First-principles data

crystal	symmetry	case	functional	result
PbSH2	Cm, No. 8	-	AFQMC	cohesion energy 2.893 eV atom⁻¹
B3N2P	I-4m2, No. 119	biaxially strained by +0.75% in the (110) plane	DD-r2SCANH	theoretical band-gap energy 2.30 eV
beta-magnesium pyrovanadate	-	uniaxial [100] strain of +1.6%	GGA-PBEsol	theoretical band-gap energy 2.73 eV
InCuAg2	P4/mmm, No. 123	-	vdW-DF3-opt2	density of states N(E) averaged over approximately EF ± 0.2 eV 0.291 states/eV per atom; average band velocity magnitude at EF 11.56 10⁵ m/s
Rh2AlSc	Fm-3m, No. 225	keeping the ScZrRh2 lattice	mBEEF	density of states N(E) averaged over approximately EF ± 0.2 eV 0.197 states/eV per atom; average band velocity magnitude at EF 4.587 10⁵ m/s
Na2SrPbCl6	R3	on the lattice of Na2SrPbBr6	GGA-PBEsol	lowest zone-centre optic mode frequency (negative when imaginary) 53.24 1/cm; average high-frequency dielectric constant 2.825; direction-averaged n(0) 1.681; ne − no 0.003
rubidium lead iodide	I4/mcm, No. 140	-	DFT-LDA	hole effective mass (harmonic mean over directions) 0.226 m_0
TiTa4	R-3m	-2.4% biaxial strain in the (0001) plane	mBEEF	density of states N(E) averaged over approximately EF ± 0.2 eV 1.505 states/eV per atom; strain energy per atom 17.26 meV per atom; direction-averaged in-plane stress σip (positive for tension) -6.211 GPa